Computed values

crystal	symmetry	case	theory	result
NbNi6Al (112) surface	P4/mmm	nonmagnetic calculation	r2SCAN	surface formation energy 2.34 J m-2
In2Ti4V2N5	P-3m1	-	r2SCAN	heat of formation -1.41 eV/atom
BaCu2TiS4 (001) surface	P222_1	atoms: as cut	HSE06, as a correction to r²SCAN+rVV10	HSE06 ionisation potential (IP) 1.83 eV; depth of the HSE06 conduction band minimum below the vacuum level -0.37 eV
Lu2MoO6 (100) surface	C2/c	-	r2SCAN	surface formation energy 1.03 J m-2